{"formula": "LaPt₅/Si(100)", "xc": "r²SCAN", "interface energy per unit area [J m-2]": -0.88}